Calculations on Ba2AuP [Fm-3m] (+0.75% biaxial strain in the (111) plane) with r²SCAN (remark: without LO-TO splitting) yield a highest-frequency Γ mode without LO–TO splitting of 144 1/cm. With PET-MAD-S 1.6 (machine-learned potential), we obtain for RhZn2Ga [#123] (remark: without LO-TO splitting) a highest-frequency Γ mode without LO–TO splitting of 219 1/cm. Calculations on Al5NP3As [#44] with r²SCAN (remark: without LO-TO splitting) yield a highest-frequency Γ mode without LO–TO splitting of 535 1/cm. Calculations on ordered KAgSe0.5Te0.5 [#187] with AM05 (remark: without LO-TO splitting) yield a highest-frequency Γ mode without LO–TO splitting of 179 1/cm. Calculations on SrScZn4 [#47] with PET-OMat-S (machine-learned potential) (remark: without LO-TO splitting) yield a highest-frequency Γ mode without LO–TO splitting of 205 1/cm. With SOGGA, we obtain for C15 YbCo2 (remark: doubtful; without LO-TO splitting) a highest-frequency Γ mode without LO–TO splitting of 310 1/cm. Calculations on CoNiCuSn2 [P3m1] (+2% biaxial strain in the (11-20) plane) with r²SCAN (remark: without LO-TO splitting) yield a highest-frequency Γ mode without LO–TO splitting of 265 1/cm. With HSE, we obtain for Al3B2As5 [#160] (remark: without LO-TO splitting) a highest-frequency Γ mode without LO–TO splitting of 679 1/cm.